First-principles data

Formula  Space group  Method  Result
Co5Ge4Y2  Fmmm, No. 69  DFT-r2SCAN  occupation n_4d per Y atom 2.1; Y 4d-band center vs. EF (occupied states) -2.42 eV; occupation n_3d per Co atom 7.9; Co 3d-band center vs. EF (occupied states) -2.24 eV; occupation n_4s per Ge atom 1.4; Ge 4s-band center vs. EF (occupied states) -9.54 eV
CoKMnS3  P2_1/m, No. 11  DFT-r2SCAN  occupation n_3p per S atom 4.9; band center ε_3p − E_VBM of occupied S states -3.41 eV
AtBrMg  C2/m, No. 12  r²SCAN+rVV10  occupation n_6p per At atom 5.6; band center ε_6p − E_VBM of occupied At states -1.57 eV; occupation n_4p per Br atom 5.7; band center ε_4p − E_VBM of occupied Br states -3.01 eV
CuGe2Zr  P4/nmm, No. 129  DFT-r2SCAN  occupation n_4d per Zr atom 3.2; Zr 4d-band center vs. EF (occupied states) -2.22 eV; occupation n_3d per Cu atom 9.7; Cu 3d-band center vs. EF (occupied states) -3.33 eV; occupation n_4s per Ge atom 1.4; Ge 4s-band center vs. EF (occupied states) -8.67 eV
CuIn4Pd  I422, No. 97  DFT-r2SCAN  occupation n_5p per In atom 1.9; In 5p-band center vs. EF (occupied states) -3.68 eV
BFeNb  Pnma, No. 62  DFT-r2SCAN  occupation n_4d per Nb atom 4.2; Nb 4d-band center vs. EF (occupied states) -2.90 eV; occupation n_3d per Fe atom 6.7; Fe 3d-band center vs. EF (occupied states) -2.74 eV; occupation n_2p per B atom 2.7; B 2p-band center vs. EF (occupied states) -3.49 eV
TiPd2Cu  P4/mmm  DFT-r2SCAN  occupation n_3d per Ti atom 2.7; Ti 3d-band center vs. EF (occupied states) -2.76 eV; occupation n_4d per Pd atom 9.3; Pd 4d-band center vs. EF (occupied states) -3.87 eV; occupation n_3d per Cu atom 9.8; Cu 3d-band center vs. EF (occupied states) -2.76 eV
KCuRhF6  Imma  r²SCAN+U  occupation n_2p per F atom 5.6; band center ε_2p − E_VBM of occupied F states -4.46 eV
CrNbO4  I-4m2  r²SCAN+U  occupation n_3d per Cr atom 4.0; band center ε_3d − E_VBM of occupied Cr states -2.56 eV; occupation n_4d per Nb atom 2.5; band center ε_4d − E_VBM of occupied Nb states -5.36 eV; occupation n_2p per O atom 4.9; band center ε_2p − E_VBM of occupied O states -3.92 eV
H2O5V2  C2/m, No. 12  r²SCAN+U+rVV10  occupation n_3d per V atom 2.9; band center ε_3d − E_VBM of occupied V states -3.44 eV; occupation n_2p per O atom 4.9; band center ε_2p − E_VBM of occupied O states -3.85 eV; occupation n_1s per H atom 0.3; band center ε_1s − E_VBM of occupied H states -7.44 eV
Cu2Ga2MgY  P-3m1, No. 164  DFT-r2SCAN  occupation n_4p per Ga atom 2.9; Ga 4p-band center vs. EF (occupied states) -2.53 eV
CuLaRaS3  Cmcm, No. 63  r²SCAN+rVV10  occupation n_5d per La atom 1.9; occupation n_4f per La atom 0.2; band center ε_4f − E_VBM of occupied La states -1.43 eV; occupation n_3d per Cu atom 9.8; band center ε_3d − E_VBM of occupied Cu states -1.46 eV; occupation n_3p per S atom 5.0
In4Pd2Sc  P4/mmm, No. 123  DFT-r2SCAN  occupation n_3d per Sc atom 2.0; Sc 3d-band center vs. EF (occupied states) -1.82 eV; occupation n_4d per Pd atom 9.3; Pd 4d-band center vs. EF (occupied states) -3.34 eV; occupation n_5s per In atom 1.1; In 5s-band center vs. EF (occupied states) -5.92 eV
Cl5MnRbZn  C2/c, No. 15  r²SCAN+U+rVV10  occupation n_4p per Rb atom 6.0; band center ε_4p − E_VBM of occupied Rb states -8.88 eV; occupation n_3d per Zn atom 10; band center ε_3d − E_VBM of occupied Zn states -5.56 eV; occupation n_3d per Mn atom 5.2; band center ε_3d − E_VBM of occupied Mn states -2.66 eV
LiBa2Ge3  Fddd  DFT-r2SCAN  occupation n_5p per Ba atom 6.0; band center ε_5p − E_VBM of occupied Ba states -13.83 eV; occupation n_4s per Ge atom 1.5; band center ε_4s − E_VBM of occupied Ge states -8.17 eV; occupation n_4p per Ge atom 3.5; band center ε_4p − E_VBM of occupied Ge states -2.14 eV
Ag4Ge2Sr3  C2/m, No. 12  DFT-r2SCAN  occupation n_4d per Ag atom 9.9; Ag 4d-band center vs. EF (occupied states) -4.83 eV; occupation n_4s per Ge atom 1.7; Ge 4s-band center vs. EF (occupied states) -8.06 eV; occupation n_4p per Ge atom 3.8; Ge 4p-band center vs. EF (occupied states) -1.61 eV
BiO4Te  C2, No. 5  DFT-r2SCAN  occupation n_5p per Te atom 1.6; band center ε_5p − E_VBM of occupied Te states -4.80 eV; occupation n_2p per O atom 5.0; band center ε_2p − E_VBM of occupied O states -2.60 eV
SrLa5In3  P-62m  DFT-r2SCAN  occupation n_5d per La atom 2.2; La 5d-band center vs. EF (occupied states) -1.19 eV; occupation n_4f per La atom 0.1; La 4f-band center vs. EF (occupied states) -0.74 eV; occupation n_5s per In atom 1.2; In 5s-band center vs. EF (occupied states) -5.10 eV
LaRh3Sn2  P6mm, No. 183  DFT-r2SCAN  occupation n_5s per Sn atom 1.3; Sn 5s-band center vs. EF (occupied states) -8.26 eV; occupation n_5p per Sn atom 2.6; Sn 5p-band center vs. EF (occupied states) -3.55 eV
AgCr4FeSe8  F-43m, No. 216  DFT-r2SCAN  occupation n_4d per Ag atom 9.8; band center ε_4d − E_VBM of occupied Ag states -3.91 eV; occupation n_3d per Fe atom 6.2; band center ε_3d − E_VBM of occupied Fe states -4.36 eV; occupation n_3d per Cr atom 4.7; band center ε_3d − E_VBM of occupied Cr states -2.29 eV
F2H5N2Sc  P2_1/c, No. 14  r²SCAN+rVV10  occupation n_2p per F atom 5.6; band center ε_2p − E_VBM of occupied F states -2.94 eV
C6H6N4O4  P-1, No. 2  r²SCAN+rVV10  occupation n_2p per N atom 2.9; band center ε_2p − E_VBM of occupied N states -6.64 eV
F6Fr2LuRb  Fm-3m, No. 225  DFT-r2SCAN  occupation n_4p per Rb atom 6.0; band center ε_4p − E_VBM of occupied Rb states -7.60 eV; occupation n_5d per Lu atom 1.1; band center ε_5d − E_VBM of occupied Lu states -2.51 eV; occupation n_4f per Lu atom 14; band center ε_4f − E_VBM of occupied Lu states -0.26 eV
GaNi3Y3  Cmcm, No. 63  DFT-r2SCAN  occupation n_4p per Ga atom 2.6; Ga 4p-band center vs. EF (occupied states) -2.63 eV
AgLi2Sn  Fm-3m, No. 225  DFT-r2SCAN  occupation n_4d per Ag atom 9.9; Ag 4d-band center vs. EF (occupied states) -4.88 eV; occupation n_5s per Sn atom 1.6; Sn 5s-band center vs. EF (occupied states) -7.31 eV; occupation n_5p per Sn atom 3.6; Sn 5p-band center vs. EF (occupied states) -2.19 eV
CoGeRh4Zn2  P4/mmm, No. 123  DFT-r2SCAN  occupation n_3d per Co atom 7.5; Co 3d-band center vs. EF (occupied states) -3.09 eV; occupation n_4d per Rh atom 8.6; Rh 4d-band center vs. EF (occupied states) -2.69 eV; occupation n_3d per Zn atom 10; Zn 3d-band center vs. EF (occupied states) -7.29 eV
BaLa2Te4  Pnma, No. 62  r²SCAN+rVV10  occupation n_5p per Ba atom 6.0; band center ε_5p − E_VBM of occupied Ba states -13.18 eV; occupation n_5d per La atom 1.9; occupation n_4f per La atom 0.2; band center ε_4f − E_VBM of occupied La states -1.14 eV; occupation n_5s per Te atom 1.7
CuHfIn2  P4/mmm, No. 123  DFT-r2SCAN  occupation n_5p per In atom 2.3; In 5p-band center vs. EF (occupied states) -3.45 eV
VCrFeAl  F-43m  DFT-r2SCAN  occupation n_3d per V atom 3.9; V 3d-band center vs. EF (occupied states) -2.35 eV; occupation n_3d per Cr atom 5.2; Cr 3d-band center vs. EF (occupied states) -2.32 eV; occupation n_3d per Fe atom 6.9; Fe 3d-band center vs. EF (occupied states) -2.38 eV
Cu3NiSe4  I-42m  DFT-r2SCAN  occupation n_3d per Cu atom 9.6; Cu 3d-band center vs. EF (occupied states) -2.58 eV; occupation n_3d per Ni atom 8.6; Ni 3d-band center vs. EF (occupied states) -2.42 eV; occupation n_4p per Se atom 4.7; Se 4p-band center vs. EF (occupied states) -3.40 eV
RbAgZnSe2  Cmme  r²SCAN+rVV10  occupation n_4p per Rb atom 6.0; band center ε_4p − E_VBM of occupied Rb states -11.24 eV; occupation n_4d per Ag atom 9.8; band center ε_4d − E_VBM of occupied Ag states -3.71 eV; occupation n_3d per Zn atom 10; band center ε_3d − E_VBM of occupied Zn states -6.59 eV
GaO6V2  P4_2nm, No. 102  r²SCAN+U  occupation n_2p per O atom 4.8; band center ε_2p − E_VBM of occupied O states -3.41 eV